Calculated properties

polar Pca2₁ phase of HfO₂ with 12.5 cat.% Al and 6.25 cat.% W, fully relaxed (zero stress), one Hf₂₆Al₄W₂O₆₄ SQS realization, single ferroelectric domain, Voigt axes 1 ∥ long lattice vector and 3 ∥ P counted from fluorite | PBEsol (remark: not checked against measurements) | piezoelectric stress constant e33: -2.02 C m⁻² | piezoelectric stress constant e31: -3.28 C m⁻² | piezoelectric stress constant e32: -2.17 C m⁻² | piezoelectric stress constant e15: -0.62 C m⁻² | piezoelectric stress constant e24: 0.61 C m⁻²
polar Pca2₁ Hf₀.₅Zr₀.₅O₂ with cation-site Sc and anion-site Cl fractions of 6.25% and 3.12% respectively, fully relaxed (zero stress), one Hf₁₅Zr₁₅Sc₂O₆₂Cl₂ SQS realization, single ferroelectric domain, Voigt axes 1 ∥ long lattice vector and 3 ∥ P counted from fluorite | HSE06 (remark: not checked against measurements) | piezoelectric stress constant e33: -1.78 C m⁻² | piezoelectric stress constant e31: -2.27 C m⁻² | piezoelectric stress constant e32: -1.80 C m⁻² | piezoelectric stress constant e15: -0.43 C m⁻² | piezoelectric stress constant e24: 0.51 C m⁻²